{"formula": "Al2Mo3TiC2", "sg": "P3m1, trigonal", "case": "substitutional P on the C site (next to 3 Mo and 3 Ti), substituted fraction x = 1/8", "xc": "PET-OMat-S (machine-learned potential)", "substitution energy [eV]": 1.48}